formula; space group; system; method; remark; oxygen-17 quadrupole coupling constant (QCC) [MHz]
monoclinic HfO2; P21/c; Sr on Hf's site next to Ti on Hf's site, charge -1, spin 1/2, about C1 symmetry, nucleus: O with 3 Hf at 2.05 to 2.12 Å, 2.68 Å from the atom with the most spin; r2SCAN on HSE06 geometries; "this charge is never the stable one; the sign means little, as η is near 1"; 0.49